{"formula": "an O vacancy with added NH near the interface of monoclinic HfO2(001) on amorphous SiO2", "case": "0.2 Å into the monoclinic HfO2 from interface 1", "xc": "HISS", "remark": "one site in one model; a metastable level in HSE06; the same calculation in HSE06 missed its lab check", "E(+1/0) − Ev, m-HfO2 [eV]": 1.35}